DFT results

formula, space group, case, method, remark, "G_bal/G_bal,clean along the same crystal direction"
NbAs, I41md, "suspended (001)-oriented film, 2.95 nm in thickness,, non-symmetric slab, 20 layers of atoms, niobium-terminated upper face decorated with ordered nitrogen adatoms (8.3 nm⁻²), at 300 K, current parallel to the less resistive <100> axis in the film plane", DFT-r2SCAN, "not checked against measurements; for the clean film: magnetic here, unlike the bulk, perhaps spuriously", 1.30